Simulation summary

Crystal	Symmetry	Case	Method	Remark	A_iso(⁸⁹Y) [MHz]	Y-89 axial HFCC b (A∥ = a_iso + 2b) [MHz]
cubic yttrium(III) oxide	Ia-3, cubic	substitutional F on the O site, charge 0, spin 1/2, about C1 symmetry, nucleus: Y with 5 O at 2.21 to 2.37 Å and 1 F at 2.60 Å, with the most spin	DFT-HSE06	hardly checked against measurements for such a metal; this charge is never the stable one; the orbital term is left out, and may be large; the isotropic part lacks core polarization	-67.4	-2.97